DFT results

GGA-PBE run on In2GaTe3 (P-3m1), Si at the Ga position (SiGa), on 1 of 4 sublattice sites finished: a = 4.378 Å, lattice constant c = 10.59 Å, average of the 6 shortest interatomic distances from the doping site = 2.939 Å, change in average atomic volume = -0.865 %
MACE-MPA-0 (machine-learned potential) run on HfZrCN (Pmn21) (remark: without LO-TO splitting) finished: ω_max(Γ) = 647 cm⁻¹
SevenNet-l3i5 (machine-learned potential) run on ScInZr2N4 (R3m), neutral In antisite on the Zr site (InZr) (site 1 of 2), 32 atoms per supercell, pure elements as reference finished: E_f = 4.96 eV
MS2 run on 4H-Ag (P63/mmc), (0001) surface, 16.3 Å film (remark: doubtful: it includes the strain energy of another functional's geometry) finished: surface formation energy = 1.05 J m⁻²; vs observed: Ag (Fm-3m): mean surface energy 1.1 J/m² (solid-vapour, at the melting point)